Simulation summary

At the PET-OMAD-S+D3(BJ) (machine-learned potential) level, Be1 Cd1 Te4 Zn2 [P-42m] shows a ΔE<sub>f</sub> of -0.28 eV per atom.